formula  case  theory  remark  result
an O vacancy with added S near the interface of amorphous SiO2 on amorphous InGaZnO4  1.3 Å into the amorphous InGaZnO4 from interface 1  HSE  one site in one model; shallow levels aren't counted; the passivant doesn't stay bonded at the defect; includes a wider rearrangement of the stack; a more oxidized form may be more stable; its depth differs with its charge  stable defect charge at EF − EV = 0, with EV that of a-InGaZnO4 6 e
N_O-F complex near the a-Al2O3/a-InGaZnO4 interface  within non-crystalline InGaZnO4, 0.2 Å from interface no. 1  HSE  one site in one model; shallow levels aren't counted; includes a wider rearrangement of the stack; its depth differs with its charge  stable defect charge at EF − EV = 0, with EV that of a-InGaZnO4 6 e; stable charge state at the CBM of amorphous InGaZnO4 -2 e
Zn on Hf's site near the interface of amorphous HfO2 on amorphous InGaZnO4  5.5 Å into the amorphous HfO2 from interface 2, at a site bonded to 7 O  r²SCAN  one site in one model; shallow levels aren't counted  stable defect charge at EF − EV = 0, with EV that of a-InGaZnO4 0.00 e; stable charge state at the CBM of amorphous InGaZnO4 -2 e